Ca2NiCoO6 (space group I4/m) was studied in r2SCAN+U, where its log moment slope with log volume equals 1.74 and its hydrostatic bulk modulus equals 147 GPa.